{"formula": "BaCaMo₄O₈", "sg": "Amm2", "case": "uniaxial strain ε = +3.6% along [001]", "xc": "PET-OMat-S (machine-learned potential)", "remark": "doubtful: it relaxed to a cell whose proportions differ from the given one's by over 8%", "strain energy [meV/atom]": 7.946, "σ_uniaxial (tensile > 0) [GPa]": 5.293}
{"formula": "BeZnTe₂", "sg": "P4̄m2", "case": "uniaxial strain ε = -0.75% along [001]", "xc": "r2SCAN", "strain energy [meV/atom]": 0.106, "σ_uniaxial (tensile > 0) [GPa]": -0.397}
{"formula": "Sn₂Ge₂STe₃", "sg": "R3m", "case": "(0001) in-plane biaxial strain of +1.5%", "xc": "r2SCAN", "strain energy [meV/atom]": 3.033, "average in-plane stress (tensile positive) [GPa]": 1.123}
{"formula": "hexagonal diamond silicon", "case": "(112̄0) biaxial strain, ε∥ = +2%, ε⊥ = 0", "xc": "SCC-DFTB (tight binding)", "strain energy [meV/atom]": 11.97, "average in-plane stress (tensile positive) [GPa]": 4.530}